First-principles data

a NiGa contact to Si (100) was studied in r2SCAN with HSE06 band edges (remark: this method failed its lab check), where its n-type Schottky barrier equals 0.49 eV and its p-type Schottky barrier equals 0.63 eV.
Within r2SCAN+rVV10, an Ir (111)/baddeleyite-type ZrO₂ (111) stack is found to have a separation between the metal and substrate slabs of 1.87 Å.
crystalline AlTi on amorphous ZrO2 with 7 O/nm² between them was studied in r2SCAN with HSE06 band edges (remark: a learned potential made the glass; doubtful), where its p-type Schottky barrier equals 4.166 eV.
tetragonal TeO₂ (100) on top of orthorhombic BiVO₄ (010) was studied in r2SCAN+rVV10, where its ideal work of separation equals 0.35 J/m^2, its shortest nearest-neighbor distance across the interface equals 2.37 Å and its interfacial dipole energy equals -0.55 eV.
Within r2SCAN+rVV10, cubic RbAu (110) on top of rhombohedral KSmS₂ (101̄4) is found to have an ideal work of separation of 0.48 J/m^2, a shortest nearest-neighbor distance across the interface of 3.09 Å and an interfacial dipole energy of -0.85 eV.
Within r2SCAN+rVV10, P63/mmc Cr2AlC(0001) on Pnma Ca2Ge(011) is found to have a shortest nearest-neighbor distance across the interface of 2.48 Å and an interfacial dipole energy of 2.21 eV.
Within dielectric-dependent PBE0, the Si/amorphous LaScO₃ interface (remark: a learned potential made the glass; this method failed its lab check) is found to have a theoretical band-gap energy of the gate insulator of 5.457 eV.
Within r2SCAN, an Y₃Si₅ contact to Si (110), with Zn segregated at the interface is found to have an interfacial energy of 0.88 J/m^2.